DFT results

According to r²SCAN, Yb2AlSi2 (space group P4/mbm) has a DOS at the Fermi level of 0.92 per eV per atom.

At the r²SCAN level, Ti₄WIr₃ (space group I4/mmm) shows a theoretical electronic band gap Eg with SOC included of 0.00 eV.

According to r²SCAN, Hf₂Ru₅ZnB₂ (space group P4/mbm) has a real part of the dielectric function at 633 nm of 7.8 and an imaginary part of the relative permittivity at 633 nm of 16.

According to r²SCAN, La₂Pd₂Pt (space group Immm) has an ε2^inter(0.5 eV) of 52, an ε2^inter(0.75 eV) of 23, an ε2^inter(1 eV) of 19, an ε2^inter(1.25 eV) of 19, an ε2^inter(1.5 eV) of 18 and an ε2^inter(2 eV) of 14.

At the r²SCAN level, Co₅Pd (space group C2/m) shows a palladium electric field gradient (Vzz) of 1.59 ×10²¹ V/m², an asymmetry parameter of the electric field gradient at Pd of 0.30, a Pd quadrupolar coupling magnitude of 25.3 MHz and a highest ν_NQR(Pd) of 7.46 MHz.

At the r²SCAN level, RaTa₆O₁₆ (space group Amm2) shows an electron band mass of 0.70 m₀.

At the r²SCAN level, Y₂Cu₃AuGe₄ (space group P4̄m2) shows an ε2^inter(3 eV) of 14 and an ε2^inter(5 eV) of 9.1.

According to r²SCAN, Ba₂HgB₂S₆ (space group C2/m) has a mean atomic volume of 23.9 Å³ per atom.

According to r²SCAN, BiInIrO₆ (space group P3̄1c) has a magnitude of ms(Ir) with SOC of 0.90 μ_B and a magnitude of ms(O) with SOC of 0.13 μ_B.

At the r²SCAN level, SrCu₂Zn (space group R3̄m) (remark: metallic, and in good metals electrons carry most of the heat) shows a κe (Wiedemann–Franz, 300 K) of 68 W m-1 K-1, a bulk-to-shear modulus ratio of 2.37, a longitudinal wave speed cL of 3.97 km/s, a sound velocity vT (shear mode) of 2.06 km/s, a mean sound speed of 2.31 km/s, a Debye temperature (ΘD) of 251 K and a minimum lattice contribution to the thermal conductivity of 0.60 W m-1 K-1.

According to r²SCAN, TiNbCo₂ (space group P4/mmm) has a formation enthalpy of -0.26 eV atom⁻¹.

According to r2SCAN+rVV10, C₁₃H₉ClCu₂N₄ (space group P1̄) has a 3d orbital population per Cu atom (occupied states) of 9.7, an occupied Cu 3d band centre relative to the VBM of -0.93 eV, a 2p orbital population per C atom (occupied states) of 2.5, an occupied C 2p band centre relative to the VBM of -5.86 eV, a 2p orbital population per N atom (occupied states) of 3.3 and an occupied N 2p band centre relative to the VBM of -5.62 eV.

At the r²SCAN level, Ra2H3Cl (space group P-3m1) shows a m*_DOS (electrons) of 1.4 m₀, an effective DOS Nc (T = 300 K) of 4.1e+19 per cm³, an energy separation between the two lowest conduction bands of 1.05 eV, an effective mass of a hole (m*h) of 0.61 m₀, a mh* (DOS) of 1.4 m₀ and a valence-band effective DOS at room temperature of 4e+19 per cm³.

At the r²SCAN level, Y₂ScMg (space group P4/mmm) shows a mean atomic volume of 28.6 Å³ per atom.

At the r2SCAN+rVV10 level, FrRaNbS₄ (space group P2₁/m) shows a francium electric field gradient (Vzz) of 7.85 ×10²¹ V/m², an asymmetry parameter of the electric field gradient at Fr of 0.37, a radium electric field gradient (Vzz) of -17.8 ×10²¹ V/m², an asymmetry parameter of the electric field gradient at Ra of 0.67, a niobium electric field gradient (Vzz) of -4.12 ×10²¹ V/m² and an asymmetry parameter of the electric field gradient at Nb of 0.65.

At the r²SCAN level, Mg₂Rh₂Ge₃ (space group C2/m) shows an elastic constant C11 of 180 GPa, an elastic constant C12 of 72.9 GPa, an elastic constant C13 of 70.8 GPa, an elastic constant C22 of 211 GPa, an elastic constant C23 of 100 GPa and an elastic constant C33 of 182 GPa.